Computed values

HfGe2SiO8 (C2) was studied in mBJ, where its calculated E_g (direct) equals 7.225 eV.